NbCuO₃ [P2₁/c, No. 14], biaxially strained by +2% in the (001) plane
functional: HSE12s
onset of the high-absorption region (α ≥ 10/μm): 2.512 eV
reflectivity at 589 nm: 25.46 %
refractive index n (λ = 589 nm): 3.037
extinction coefficient k at 589 nm: 0.001
refractive index n (λ = 193 nm): 2.704
extinction coefficient k at 193 nm: 1.097